DFT results

Formula & Symmetry & System & Functional & Remark & Surface energy per unit area [J m⁻²] \\
\hline
Ti$_{3}$MoC$_{4}$(11$\bar{2}$0) & R$\bar{3}$m & d$_{slab}$ = 6.1 Å & rev-vdW-DF2 & doubtful: it includes the strain energy of another functional's geometry & 3.64 \\
Sc3GeTe2 & C2/c & (010) surface, 18.1 Å film & r2SCAN+SOC & doubtful: it includes the strain energy of another functional's geometry & 1.37 \\
Sr6SiSn2 & P-62m & (10-10) surface, 22.4 Å film & DFT (PBEsol) & - & 0.65 \\
NiAgCu$_{2}$(11$\bar{2}$0) & R3m & d$_{slab}$ = 6.6 Å & DFT (PBEsol) & - & 1.62 \\
Ti$_{2}$AlN(10$\bar{1}$0) & P6$_{3}$/mmc & d$_{slab}$ = 10.3 Å & hybrid DFT (HSE06) & doubtful: it includes the strain energy of another functional's geometry & 2.86 \\
Bi2Se3 & R-3c & (0001) surface, 6.5 Å film & DFT (PBEsol) & - & 0.34 \\
IrNi(10$\bar{1}$0) & R$\bar{3}$m & d$_{slab}$ = 5.3 Å & r2SCAN+rVV10 & doubtful: it includes the strain energy of another functional's geometry & 3.01 \\
strontium carbonate(0 1 0) & P2$_{1}$/m & d$_{slab}$ = 10.1 Å & TPSS & doubtful: it includes the strain energy of another functional's geometry & 0.61 \\